ordered PdGe0.5Si0.5 (No. 4) | PET-OMat-S (machine-learned potential) | softest optical mode frequency at q = 0 (negative if unstable): 55.19 1/cm
SbVBr8 (No. 3) | DFT (r2SCAN) | computed smallest direct gap: 0.286 eV